Calculated properties

1. ZrMo2Mn9 in Cm: DFT-r2SCAN net spin moment 0.35 μ_B/atom
2. RbTl2VBr6 in R-3: r2SCAN+U+rVV10 net spin moment 0.20 μ_B/atom